Calculated properties

With DFT (PBEsol), we obtain for NiV4 [#12] (+3% (001) biaxial strain) a lowest optical phonon frequency at Γ (imaginary shown as negative) of 118.1 cm^-1.